According to DFT (r2SCAN), Ru_Si substitutional defect at the Σ5 (310)/[001] symmetric tilt GB in fluorite CoSi2 (1.12 solute atoms/nm²) (remark: not checked against measurements; a lower structure may exist) has a segregation energy at the most favorable site relative to the corresponding bulk CoSi2 site, negative if segregating of -1.29 eV.